DFT results

C2H6N10S2 in P-1, no. 2 / HSE06+D3 / calculated bandgap: 3.44 eV